Simulation summary

* IrCo2 (C2/m): DFT-r2SCAN a 9.330 Å, lattice constant b 2.661 Å, lattice parameter c 6.132 Å, crystallographic density D$_{x}$ 14.09 g/cm3, average nearest-neighbor distance 2.491 Å, lattice parameter β (conventional cell) 106.3 deg
* tetragonal HgMgS$_{2}$ (I-42d), $\mathrm{Cl_{S}}$, 1/16 substitution: DFT-r2SCAN a 5.822 Å, lattice parameter c 11.69 Å, mean dopant-site bond length (CN = 4) 2.821 Å, per-atom volume change ΔV/V$_{0}$ 2.171 %